Computed values

Calculations on LaNi2In (space group Amm2, no. 38) with RPA@r2SCAN yield a total energy with respect to the Pmma structure of 96.81 meV/atom. Calculations on PbN3I (space group P2_1/m, no. 11) with LAK yield an optical absorption threshold at 10 per micron of 3.037 eV, a R(589 nm) of 21.18 %, an index of refraction n for 589 nm light of 2.705, an optical extinction coefficient at a wavelength of 589 nm of 0.000, an index of refraction n for 193 nm light of 1.476 and an optical extinction coefficient at a wavelength of 193 nm of 1.490. With SevenNet-l3i5 (machine-learned potential), we obtain for Zr4NiIn (space group P4/mcc, no. 124) (6 GPa) an atomic volume of 20.1 Å3/atom. Calculations on Ni3Bi (space group I4/mmm) with GGA-PBEsol yield an atomic volume of 13.4 Å3/atom. With PET-OMat-S (machine-learned potential), we obtain for La2V2B3 (space group C2/m, no. 12) a G_Hill of 19.14 GPa, a Hill-averaged Young's modulus of 53.34 GPa, a ν_H of 0.393, a longitudinal sound velocity v_l (polycrystalline) of 4.511 km s⁻¹, a transverse elastic wave velocity in the polycrystal of 1.891 km s⁻¹ and a Debye temperature derived from elastic moduli of 241.8 K. Calculations on CdB2O4 (cadmium metaborate) (space group I4/m, no. 87) with GGA-PBEsol yield an orientationally averaged effective hole mass (harmonic average) of 1.480 m_0. With rSCAN, we obtain for Mn3B4 (space group Immm) a mean density of states in a window of roughly ±0.2 eV centred on E_F of 0.280 states/eV per atom, a near-E_F spin polarization of 7.62 % and a largest local magnetic moment (spin contribution) of 2.554 Bohr magnetons. As measured, it has an ordered moment of 0.44 μB (powder, for Mn, Mn at 4(g) site, neutron diffraction). With r²SCAN, we obtain for Fe2MnPd (space group Fm-3m, no. 225) a calculated band gap of 0.00 eV.